DFT results

With scalar-relativistic ωB97M-V, we obtain for an isolated pair of neutral Ne and Hg atoms (lowest electronic state found, classical scattering by the repulsive part of the potential, by centre-of-mass energy) (remark: not checked against measurements) a σMT(E = 100 eV) of 3.72 Å², a σMT(E = 300 eV) of 2.21 Å², a σMT(E = 1000 eV) of 1.13 Å² and a σMT(E = 3000 eV) of 0.558 Å².

With scalar-relativistic Hartree-Fock, we obtain for an isolated pair of neutral Si and Au atoms (lowest electronic state found, classical scattering by the repulsive part of the potential, by centre-of-mass energy) (remark: not checked against measurements) a σMT(E = 100 eV) of 4.02 Å², a σMT(E = 300 eV) of 2.53 Å², a σMT(E = 1000 eV) of 1.33 Å² and a σMT(E = 3000 eV) of 0.672 Å².

Calculations on an isolated pair of neutral Cu and Mo atoms (lowest electronic state found, classical scattering by the repulsive part of the potential, by centre-of-mass energy) with scalar-relativistic MP2 (remark: not checked against measurements; less sure, as one determinant describes the pair poorly) yield a σMT(E = 100 eV) of 3.90 Å², a σMT(E = 300 eV) of 2.46 Å², a σMT(E = 1000 eV) of 1.39 Å² and a σMT(E = 3000 eV) of 0.750 Å².

Calculations on the S + W system (two neutral atoms in free space) (CM-frame energies, classical scattering off the repulsive wall of the lowest electronic state found) with scalar-relativistic Hartree-Fock (remark: not checked against measurements) yield a σMT(E = 100 eV) of 4.16 Å², a σMT(E = 300 eV) of 2.55 Å², a σMT(E = 1000 eV) of 1.33 Å² and a σMT(E = 3000 eV) of 0.684 Å².

Calculations on the H + Na system (two neutral atoms in free space) (CM-frame energies, classical scattering off the repulsive wall of the lowest electronic state found) with scalar-relativistic ωB97M-V (remark: not checked against measurements) yield a σMT(E = 100 eV) of 0.464 Å², a σMT(E = 300 eV) of 0.184 Å² and a σMT(E = 1000 eV) of 0.0525 Å².

Calculations on the Ne + Ni system (two neutral atoms in free space) (CM-frame energies, classical scattering off the repulsive wall of the lowest electronic state found) with scalar-relativistic ωB97M-V (remark: not checked against measurements) yield a σMT(E = 100 eV) of 2.50 Å², a σMT(E = 300 eV) of 1.42 Å², a σMT(E = 1000 eV) of 0.679 Å² and a σMT(E = 3000 eV) of 0.315 Å².

Calculations on the Zr + Hg system (two neutral atoms in free space) (CM-frame energies, classical scattering off the repulsive wall of the lowest electronic state found) with scalar-relativistic r2SCAN (remark: not checked against measurements) yield a σMT(E = 100 eV) of 5.43 Å², a σMT(E = 300 eV) of 3.49 Å², a σMT(E = 1000 eV) of 2.02 Å² and a σMT(E = 3000 eV) of 1.12 Å².

With scalar-relativistic ωB97M-V, we obtain for the Ne + Si system (two neutral atoms in free space) (CM-frame energies, classical scattering off the repulsive wall of the lowest electronic state found) (remark: not checked against measurements) a σMT(E = 100 eV) of 2.20 Å², a σMT(E = 300 eV) of 1.27 Å², a σMT(E = 1000 eV) of 0.519 Å² and a σMT(E = 3000 eV) of 0.207 Å².

Calculations on the Nb + Tl system (two neutral atoms in free space) (CM-frame energies, classical scattering off the repulsive wall of the lowest electronic state found) with scalar-relativistic r2SCAN (remark: not checked against measurements) yield a σMT(E = 100 eV) of 5.64 Å², a σMT(E = 300 eV) of 3.59 Å², a σMT(E = 1000 eV) of 2.06 Å² and a σMT(E = 3000 eV) of 1.15 Å².

Calculations on the S + Kr system (two neutral atoms in free space) (CM-frame energies, classical scattering off the repulsive wall of the lowest electronic state found) with scalar-relativistic r2SCAN (remark: not checked against measurements) yield a σMT(E = 100 eV) of 3.96 Å², a σMT(E = 300 eV) of 2.32 Å², a σMT(E = 1000 eV) of 1.11 Å² and a σMT(E = 3000 eV) of 0.524 Å².

Calculations on the Bi–Bi pair (neutral atoms, isolated) (CM-frame energies, classical scattering off the repulsive wall of the lowest electronic state found) with scalar-relativistic MP2 (remark: not checked against measurements) yield a σMT(E = 100 eV) of 6.55 Å² and a σMT(E = 300 eV) of 4.39 Å².

With scalar-relativistic r2SCAN, we obtain for the Li + Na system (two neutral atoms in free space) (CM-frame energies, classical scattering off the repulsive wall of the lowest electronic state found) (remark: not checked against measurements) a σMT(E = 100 eV) of 1.23 Å², a σMT(E = 300 eV) of 0.535 Å², a σMT(E = 1000 eV) of 0.167 Å² and a σMT(E = 3000 eV) of 0.0506 Å².

With scalar-relativistic CCSD(T), we obtain for an isolated pair of neutral N and Br atoms (lowest electronic state found, classical scattering by the repulsive part of the potential, by centre-of-mass energy) (remark: not checked against measurements; less sure, as one determinant describes the pair poorly) a σMT(E = 1000 eV) of 0.669 Å² and a σMT(E = 3000 eV) of 0.292 Å².

With scalar-relativistic MP2, we obtain for the Ti + As system (two neutral atoms in free space) (CM-frame energies, classical scattering off the repulsive wall of the lowest electronic state found) (remark: not checked against measurements; less sure, as one determinant describes the pair poorly) a σMT(E = 100 eV) of 3.79 Å², a σMT(E = 300 eV) of 2.30 Å², a σMT(E = 1000 eV) of 1.15 Å² and a σMT(E = 3000 eV) of 0.577 Å².

Calculations on the Kr + Zr system (two neutral atoms in free space) (CM-frame energies, classical scattering off the repulsive wall of the lowest electronic state found) with scalar-relativistic r2SCAN (remark: not checked against measurements) yield a σMT(E = 100 eV) of 5.06 Å², a σMT(E = 300 eV) of 3.06 Å², a σMT(E = 1000 eV) of 1.58 Å² and a σMT(E = 3000 eV) of 0.827 Å².

Calculations on the H + Br system (two neutral atoms in free space) (CM-frame energies, classical scattering off the repulsive wall of the lowest electronic state found) with scalar-relativistic ωB97M-V (remark: not checked against measurements) yield a σMT(E = 100 eV) of 0.922 Å², a σMT(E = 300 eV) of 0.405 Å², a σMT(E = 1000 eV) of 0.141 Å² and a σMT(E = 3000 eV) of 0.0450 Å².

Calculations on an isolated pair of neutral Ne and Pb atoms (lowest electronic state found, classical scattering by the repulsive part of the potential, by centre-of-mass energy) with scalar-relativistic r2SCAN (remark: not checked against measurements) yield a σMT(E = 100 eV) of 3.78 Å², a σMT(E = 300 eV) of 2.29 Å², a σMT(E = 1000 eV) of 1.16 Å² and a σMT(E = 3000 eV) of 0.572 Å².

With scalar-relativistic Hartree-Fock, we obtain for the Li + Cl system (two neutral atoms in free space) (CM-frame energies, classical scattering off the repulsive wall of the lowest electronic state found) (remark: not checked against measurements) a σMT(E = 100 eV) of 1.53 Å², a σMT(E = 300 eV) of 0.699 Å², a σMT(E = 1000 eV) of 0.261 Å² and a σMT(E = 3000 eV) of 0.0817 Å².

With scalar-relativistic r2SCAN, we obtain for the Pd + Ba system (two neutral atoms in free space) (CM-frame energies, classical scattering off the repulsive wall of the lowest electronic state found) (remark: not checked against measurements) a σMT(E = 100 eV) of 5.19 Å², a σMT(E = 300 eV) of 3.49 Å², a σMT(E = 1000 eV) of 2.03 Å² and a σMT(E = 3000 eV) of 1.10 Å².

With scalar-relativistic ωB97M-V, we obtain for the As + La system (two neutral atoms in free space) (CM-frame energies, classical scattering off the repulsive wall of the lowest electronic state found) (remark: not checked against measurements) a σMT(E = 100 eV) of 5.23 Å², a σMT(E = 300 eV) of 3.22 Å², a σMT(E = 1000 eV) of 1.76 Å² and a σMT(E = 3000 eV) of 0.922 Å².

Calculations on the Na + Sn system (two neutral atoms in free space) (CM-frame energies, classical scattering off the repulsive wall of the lowest electronic state found) with scalar-relativistic PBE0 (remark: not checked against measurements) yield a σMT(E = 100 eV) of 3.61 Å², a σMT(E = 300 eV) of 2.18 Å², a σMT(E = 1000 eV) of 1.06 Å² and a σMT(E = 3000 eV) of 0.502 Å².

With scalar-relativistic MP2, we obtain for an isolated pair of neutral Cl and Au atoms (lowest electronic state found, classical scattering by the repulsive part of the potential, by centre-of-mass energy) (remark: not checked against measurements; less sure, as one determinant describes the pair poorly) a σMT(E = 1000 eV) of 1.46 Å².

With scalar-relativistic r2SCAN, we obtain for the Cs + Tl system (two neutral atoms in free space) (CM-frame energies, classical scattering off the repulsive wall of the lowest electronic state found) (remark: not checked against measurements) a σMT(E = 100 eV) of 6.34 Å², a σMT(E = 300 eV) of 4.07 Å², a σMT(E = 1000 eV) of 2.36 Å² and a σMT(E = 3000 eV) of 1.32 Å².

Calculations on the I + Os system (two neutral atoms in free space) (CM-frame energies, classical scattering off the repulsive wall of the lowest electronic state found) with scalar-relativistic r2SCAN (remark: not checked against measurements) yield a σMT(E = 100 eV) of 5.77 Å², a σMT(E = 300 eV) of 3.80 Å², a σMT(E = 1000 eV) of 2.19 Å² and a σMT(E = 3000 eV) of 1.23 Å².

Calculations on the Sc + In system (two neutral atoms in free space) (CM-frame energies, classical scattering off the repulsive wall of the lowest electronic state found) with scalar-relativistic PBE0 (remark: not checked against measurements) yield a σMT(E = 100 eV) of 4.51 Å², a σMT(E = 300 eV) of 2.67 Å², a σMT(E = 1000 eV) of 1.41 Å² and a σMT(E = 3000 eV) of 0.713 Å².

Calculations on the Zn + La system (two neutral atoms in free space) (CM-frame energies, classical scattering off the repulsive wall of the lowest electronic state found) with scalar-relativistic PBE0 (remark: not checked against measurements) yield a σMT(E = 100 eV) of 4.61 Å², a σMT(E = 300 eV) of 2.87 Å², a σMT(E = 1000 eV) of 1.62 Å² and a σMT(E = 3000 eV) of 0.862 Å².

With scalar-relativistic LDA, we obtain for an isolated pair of neutral Sb and Lu atoms (lowest electronic state found, classical scattering by the repulsive part of the potential, by centre-of-mass energy) (remark: not checked against measurements) a σMT(E = 100 eV) of 5.51 Å², a σMT(E = 300 eV) of 3.54 Å², a σMT(E = 1000 eV) of 2.02 Å² and a σMT(E = 3000 eV) of 1.14 Å².

With scalar-relativistic CCSD(T), we obtain for the Fe + Se system (two neutral atoms in free space) (CM-frame energies, classical scattering off the repulsive wall of the lowest electronic state found) (remark: not checked against measurements; less sure, as one determinant describes the pair poorly) a σMT(E = 100 eV) of 3.69 Å², a σMT(E = 300 eV) of 2.32 Å² and a σMT(E = 1000 eV) of 1.24 Å².

With scalar-relativistic LDA, we obtain for an isolated pair of neutral Fe and Kr atoms (lowest electronic state found, classical scattering by the repulsive part of the potential, by centre-of-mass energy) (remark: not checked against measurements) a σMT(E = 100 eV) of 3.77 Å², a σMT(E = 300 eV) of 2.36 Å², a σMT(E = 1000 eV) of 1.29 Å² and a σMT(E = 3000 eV) of 0.648 Å².

With scalar-relativistic r2SCAN, we obtain for an isolated pair of neutral Al and Ba atoms (lowest electronic state found, classical scattering by the repulsive part of the potential, by centre-of-mass energy) (remark: not checked against measurements) a σMT(E = 100 eV) of 4.60 Å², a σMT(E = 300 eV) of 2.52 Å², a σMT(E = 1000 eV) of 1.24 Å² and a σMT(E = 3000 eV) of 0.584 Å².

With scalar-relativistic ωB97M-V, we obtain for the Fe + Rb system (two neutral atoms in free space) (CM-frame energies, classical scattering off the repulsive wall of the lowest electronic state found) (remark: not checked against measurements) a σMT(E = 100 eV) of 3.81 Å², a σMT(E = 300 eV) of 2.38 Å², a σMT(E = 1000 eV) of 1.31 Å² and a σMT(E = 3000 eV) of 0.664 Å².

With scalar-relativistic CCSD(T), we obtain for an isolated pair of neutral Ar and As atoms (lowest electronic state found, classical scattering by the repulsive part of the potential, by centre-of-mass energy) (remark: not checked against measurements) a σMT(E = 100 eV) of 3.87 Å², a σMT(E = 300 eV) of 2.23 Å² and a σMT(E = 1000 eV) of 1.09 Å².